Computed values

HSE06 predicts that Cs₄Sn₃PbSb₄ (P3m1) (under biaxial strain of -2.4% in the (10-10) plane) has a volume of 40.8 A^3/atom.